Calculated properties

With HSE06-D3(BJ)//r2SCAN+rVV10, we obtain for the reaction Hf* + 4 F* + 3 Hacac(g) → Hf vacancy + HfF(acac)3(g) + 3 HF(g) at a top Hf atom (originally bonded to 6 F; already out on the surface, 6.3 Å from its lattice site) on fluorinated monoclinic HfO2(-111), with 18.3 F per nm² (in a rebuilt form of the surface, 1.31 nm² cell) (remark: r2SCAN+rVV10 missed its lab check on which materials etch; the surface has many rebuilt forms, and lower ones may exist; the surface is metastable, as it has a lower form) an overall reaction energy per atom removed of 2.22 eV.